DFT results

LAK run on hexagonal Se6 Si1 W6 Zn1 (space group P6̄, #174), +2.25% uniaxial strain along [0001], other dimensions held finished: calculated VBM–CBM gap = 0.00 eV
WC run on CoCu3 (space group Cmme) finished: calculated VBM–CBM gap = 0.00 eV
rev-vdW-DF2 run on monoclinic ordered Sn₀.₇₅Ge₀.₂₅O (space group P2₁, #4) finished: calculated VBM–CBM gap = 1.46 eV
TPSS run on tetragonal ordered Ta₀.₅Nb₀.₅C (space group P4/mmm, #123), +1.5% biaxial strain in the (110) plane finished: calculated VBM–CBM gap = 0.00 eV
PBEsol run on monoclinic Al5 As6 Ga1 (space group Pm, #6), on the lattice of GaAl5P6 finished: calculated VBM–CBM gap = 1.11 eV
LDA run on orthorhombic ordered In₀.₅Ga₀.₂₅Al₀.₂₅As₀.₅P₀.₅ (space group Pmm2, #25) finished: calculated VBM–CBM gap = 0.75 eV
HSE06@PBE run on W4S5Se3 (space group Cm), Cm order with 25% unlike pairs finished: calculated VBM–CBM gap = 1.23 eV
r2SCAN+D3(BJ) run on orthorhombic Cd1 Na1 Sb1 (space group Pnma, #62) finished: calculated VBM–CBM gap = 0.39 eV
rVV10 run on hexagonal B5 N6 Sb1 (space group P6̄m2, #187), on the lattice of AlB5N6 finished: calculated VBM–CBM gap = 0.00 eV
PBEsol run on cubic F1 O4 Tl1 (space group F4̄3m, #216) finished: calculated VBM–CBM gap = 0.00 eV
PBEsol run on trigonal Hg1 Mg2 O3 (space group P3̄m1, #164) finished: calculated VBM–CBM gap = 0.75 eV
optB86b-vdW run on rhombohedral Ga1 Pb1 (space group R3̄m, #166) finished: calculated VBM–CBM gap = 0.00 eV
PBEsol run on tetragonal Al2 Ir1 Pt1 (space group P4/mmm, #123) finished: calculated VBM–CBM gap = 0.00 eV
HSE06 run on tetragonal Ba2 O6 Pb1 Ru1 (space group P4/mmm, #123) finished: calculated VBM–CBM gap = 0.00 eV
r2SCAN run on orthorhombic Br1 N1 Nb1 (space group Pmn2₁, #31), +1.5% uniaxial strain along [100] finished: calculated VBM–CBM gap = 0.00 eV
PBE run on Co3AlB (space group Pm-3m) finished: calculated VBM–CBM gap = 0.00 eV
HSE06 run on gallium arsenide (GaAs) finished: calculated VBM–CBM gap = 1.02 eV; vs measured: band gap = 1.43 eV (zincblende)
r2SCAN run on KGeAsBr2 (space group P-6m2), at 1.5 GPa finished: calculated VBM–CBM gap = 0.00 eV
PBE run on YGa2Al3N6 (space group P3m1), +2% biaxial strain in the (11-20) plane finished: calculated VBM–CBM gap = 1.91 eV
r2SCAN run on Pt4SiSn3 (space group Pm) finished: calculated VBM–CBM gap = 0.00 eV
PBEsol run on InP (space group I4/mcm) finished: calculated VBM–CBM gap = 0.00 eV; vs measured: InP (phase not stated): band gap = 1.34 eV (ion-implanted)
r2SCAN run on KTiOTe (space group Pmm2), +2% biaxial strain in the (010) plane finished: calculated VBM–CBM gap = 0.00 eV
HSE06 run on diamond-cubic Ge (space group Fd-3m), at 1.5 GPa finished: calculated VBM–CBM gap = 0.98 eV
HSE06 run on hexagonal copper hydride (CuH) (space group P6₃mc, #186) finished: calculated VBM–CBM gap = 1.61 eV